{"compound": "[MoF6(OH)]⁻ anion in water", "system": "capped octahedral, singlet", "method": "B3LYP-D4/C-PCM with no outer waters", "shortest bond length from Mo to F [Å]": 1.896, "longest bond length from Mo to F [Å]": 1.939, "bond length from Mo to hydroxide [Å]": 1.865}
{"compound": "single ruthenium adatom on W(110) whose surface layer is a quarter Au", "method": "PBEsol", "remark": "not checked against measurements; the adatom is metastable, as it's lower once it enters or rearranges the surface; the added element's arrangement is assumed", "hopping diffusion barrier in the easiest direction [eV]": 1.741, "barrier for exchange with a surface atom [eV]": 0.899}
{"compound": "Zn2SiO4 (amorphous)", "system": "reaction Zn-O + H2O → Zn-OH + H-O of one molecule with one Zn-O bond, at one 1.96 Å bond picked as typical, with the attacked Zn bonded to 4 O, and the leaving O to 1 Si and 2 Zn at angles of 113° and 121° to the bond, with the molecule beside it, before it reacts", "method": "r²SCAN+rVV10", "remark": "a learned potential made the glass; other bonds change too", "distance from the attacked Zn to the leaving O [Å]": 1.94, "distance from the attacked Zn to the molecule's O [Å]": 2.03, "distance from the molecule's O to the transferred H [Å]": 1.02, "distance from the leaving O to the transferred H [Å]": 3.10}
{"compound": "freestanding (001)-oriented HfO2 thin film 6 cation layers thick, cut from the ferroelectric orthorhombic Pca2_1 phase", "system": "polar c axis, 26 Å² surface cell with 3 H2O adsorbed per face and 1 H⁺ moved from the P+ face to the P− face", "method": "HSE06 on r²SCAN+rVV10 geometries", "remark": "not checked against measurements; the lowest empty level may be a vacuum state; some molecules are loosely bound and turn easily; sensitive to the arrangement of H; the k-mesh can miss a band edge", "electron affinity (polarization's positive face) [eV]": 1.89, "electron affinity (polarization's negative face) [eV]": 0.64, "calculated band gap (counting any surface states) [eV]": 5.27}
{"compound": "adsorbate-free Ir (111) facet", "system": "F atom (in F3S; bonded to S; one of 3 alike) of reacted SF6 (split into F3S (on Ir) and 3 × F (on Ir)), θ = 0.98 nm⁻²", "method": "PBEsol ΔSCF on r²SCAN+rVV10 geometries", "remark": "not checked against measurements; other products may be lower", "core-level F 1s binding-energy shift (relative to F bonded to S in gaseous SF6, after adding the adsorbate-free surface's work function) [eV]": -2.67}
{"compound": "2H-tungsten(IV) sulfide", "system": "Bi_W", "method": "HSE06", "remark": "a lower state may be missing; this method missed its lab check", "highest stable charge [e]": 0.00}
{"compound": "oxygen interstitial defect in amorphous In-Ga-Zn oxide of metal composition In:Ga:Zn = 1:3:2", "method": "HSE06", "remark": "a learned potential made the glass; not checked against measurements, and a related check on crystals missed", "standard deviation over sites of the transition level (0/-2) [eV]": 0.21, "standard deviation over sites of the transition level above valence band (0/-2) [eV]": 0.21}
{"compound": "amorphous SiOCN with 11% H (modelled as Si40O40N18C10H14)", "system": "reaction Si-C + H2 → Si-H + H-C of one molecule with one Si-C bond, at one 1.99 Å bond picked for a low transition state, with the attacked Si bonded to 2 O, 1 N and 1 C, and the leaving C to 4 Si at angles of 101°, 109° and 119° to the bond, before the molecule comes", "method": "r²SCAN+rVV10", "remark": "the glass is a bond-switching model", "Bader charge of the attacked Si [e]": 3.05, "Bader charge of the leaving C [e]": -2.67}
{"compound": "isolated Co⁰–Br⁰ atom pair", "system": "lowest state found, E(AB) − E(A) − E(B)", "method": "scalar-relativistic ωB97M-V", "remark": "not checked against measurements", "interaction energy (0.6 Å apart) [eV]": 845.6, "interaction energy (0.7 Å apart) [eV]": 492.0, "interaction energy (0.8 Å apart) [eV]": 290.5, "interaction energy (0.9 Å apart) [eV]": 170.4, "interaction energy (1 Å apart) [eV]": 103.0, "interaction energy (1.1 Å apart) [eV]": 63.67}
{"compound": "isolated Al⁰–Si⁰ atom pair", "system": "lowest state found, E(AB) − E(A) − E(B)", "method": "scalar-relativistic LDA", "remark": "not checked against measurements", "interaction energy (0.4 Å apart) [eV]": 877.2, "interaction energy (0.45 Å apart) [eV]": 676.8, "interaction energy (0.5 Å apart) [eV]": 523.6, "interaction energy (0.6 Å apart) [eV]": 295.7, "interaction energy (0.7 Å apart) [eV]": 173.9, "interaction energy (0.8 Å apart) [eV]": 108.0}
{"compound": "Cu(111) with adsorbed CH2C(O)CHC(O)CO", "method": "RPBE//rev-vdW-DF2", "remark": "the same calculation in rev-vdW-DF2 missed its lab check", "formation energy (against CH4(g), H2O(g) and H2(g)) [eV]": 10.63}
{"compound": "Ru_3 on clean β-Si3N4(0001)", "system": "without surface reaction", "method": "PBEsol", "remark": "the same calculation in r2SCAN+rVV10 missed its lab check; an atom lies within the surface; the surface is metastable, as it has a lower form", "energy of the heaped or upright form less the flat-lying form [eV]": 1.52}
{"compound": "gas-phase ion-pair formation e⁻ + Hf(NH2)(NMe2) → Hf(NMe2)⁺ + NH2⁻ + e⁻", "method": "r²SCAN-D4//ωB97X-D3(BJ)", "remark": "not checked against measurements", "thermochemical threshold energy at 0 K [eV]": 9.52}
{"compound": "bare (110) face of molybdenum", "system": "reaction Hf(NMe2)4 → Hf(NMe2)3* + NMe2* (Hf(NMe2)4 = tetrakis(dimethylamido)hafnium) at a full inhibitor layer of bis(dimethylamino)dimethylsilane (bound by SiMe2(NMe2)2 → SiC6H17N2* + ½ H2; 2.0 per nm²), 1.54 nm² surface unit cell", "method": "r²SCAN+rVV10", "remark": "not checked against measurements; from a constrained structure, not a true saddle; the inhibitors move aside, over an unknown barrier", "transition-state energy (relative to the separated reactants) [eV]": 3.14, "activation barrier (from the adsorbed state) [eV]": 3.82, "shift of the transition-state energy by the inhibitor (inhibited less uninhibited surface, each at its best site) [eV]": 6.34}
{"compound": "gas-phase dissociation tBu-dad → (CH3)3CNCHCHN + tBu", "system": "parent molecule: 1,4-di-tert-butyl-1,4-diazabutadiene", "method": "B2GP-PLYP-D3(BJ)//ωB97X-D3(BJ)", "remark": "not checked against measurements", "bond dissociation energy at 0 K [eV]": 3.19}
{"compound": "isolated slab with 6 metal-atom layers built from bulk P21/c ZrO2 in the (010) orientation", "system": "2 O replaced by NH on each surface per 27 Å² cell", "method": "HSE06 on r²SCAN+rVV10 geometries", "remark": "not checked against measurements; sensitive to the arrangement of H; the k-mesh can miss a band edge", "electron affinity (from the bulk band edge, mean of both faces) [eV]": 1.37}
{"compound": "aqueous cleavage of the Si-N bond of Si(OH)3-NHSiH3 (a cluster model of silicon nitride) by HO2⁻ (keeping its O-O bond)", "system": "3 additional explicit H₂O, etchant at 1 mol L⁻¹, associative reaction path", "method": "ωB97M-V/C-PCM//B3LYP-D4", "remark": "this method missed its lab check; ωB97M-V's Si-N barriers are far below those from measured etch rates", "Gibbs energy barrier at 25 °C (largest rise from the reactants or any minimum reached first) [kJ/mol]": 55.4, "log10 of the Eyring rate per bond in s⁻¹ (25 °C, 1 mol/L of etchant)": 3.1}
{"compound": "amorphous In-Ga oxide (In:Ga = 1:2)", "system": "metal with a share of the trapped electrons at interstitial H (charge -1; with two electrons trapped on metals)", "method": "r²SCAN ΔSCF", "remark": "not checked against measurements; a learned potential made the glass; without the cell's charged background, about 0.2 eV higher per unit of positive charge; some sites may ionize in a larger cell; most sites include a lasting rearrangement of the glass; most sites are probably less stable than at charge +1", "core-level In 3d binding-energy shift (relative to its element's mean in the defect-free film, mean over 12 sites where that is In) [eV]": -0.41, "core-level In 3d binding-energy shift (relative to its element's mean in the defect-free film, lowest of 12 sites where that is In) [eV]": -0.95, "core-level In 3d binding-energy shift (relative to its element's mean in the defect-free film, highest of 12 sites where that is In) [eV]": 0.30, "core-level In 3d binding-energy shift (relative to its element's mean in the defect-free film, mean over the 3 sites where it's bonded to 3 O) [eV]": -0.16, "core-level In 3d binding-energy shift (relative to its element's mean in the defect-free film, mean over the 5 sites where it's bonded to 4 O) [eV]": -0.48, "core-level In 3d binding-energy shift (relative to its element's mean in the defect-free film, mean over the 3 sites where it's bonded to 5 O) [eV]": -0.53}
{"compound": "an adlayer of CH3O on Si-terminated tetragonal WSi2(112)", "system": "1.24 nm² cell", "method": "r²SCAN+rVV10//rev-vdW-DF2", "remark": "not checked against measurements; the surface itself rearranges; at best metastable in rev-vdW-DF2; may be far too high, as forms that rebuild the surface were set aside", "mean formation energy per adsorbate (12.9 per nm², against CH4(g), H2O(g) and H2(g)) [eV]": 0.87}
{"compound": "C2H4 adsorbed on bare Ge(100), with buckled dimers (p(2×2))", "system": "coverage 0.78 per nm², intact", "method": "HSE06-D3//r²SCAN+rVV10", "remark": "the same calculation in r2SCAN+rVV10 missed its lab check", "adsorption energy (negative if bound) [eV]": -1.44}
{"compound": "formation of neutral [Ru(C2H5O7P2)(H2O)4] and H⁺ from the [Ru(C2H6O7P2)(H2O)4]⁺ cation in water", "system": "ligand, in any protonation state: 1-hydroxyethane-1,1-diphosphonate", "method": "r²SCAN-D4/SMD//B3LYP-D4 with 12 explicit outer waters", "remark": "the same calculation in ωB97M-V/SMD missed its lab check; the method's mean absolute error on like measurements is 2.6 log units", "pKa at 25 °C": -1.1}
{"compound": "hexagonal CaNi4B", "space_group": "P6/mmm", "system": "r2SCAN-relaxed structure", "method": "r²SCAN + Boltzmann transport with a constant mean free path", "remark": "this method missed its lab check; the bands' parts of the mean Hall coefficient nearly cancel, so unequal scattering could change even its sign", "apparent carrier density from the size of the mean Hall coefficient at 295 K [×10²² cm⁻³]": 8.98, "Hall mobility at 295 K per nm of mean free path [cm²/(V s)]": 0.405}
{"compound": "gas-phase negative ion formation via e⁻ + SOBr → SO⁻ + Br", "method": "PBE0-D3(BJ)//ωB97X-D3(BJ)", "remark": "not checked against measurements", "thermochemical threshold energy at 0 K [eV]": 0.86}
{"compound": "adsorbed NH3 layer on the Si-terminated (210) surface of TiSi (lattice constants b < c < a)", "system": "0.97 nm² surface supercell", "method": "optB88-vdW//rev-vdW-DF2", "remark": "not checked against measurements", "mean adsorption energy per adsorbate (negative if bound) (7.2 per nm²) [eV]": -0.63, "mean adsorption energy per adsorbate (negative if bound) (8.2 per nm²) [eV]": -0.54}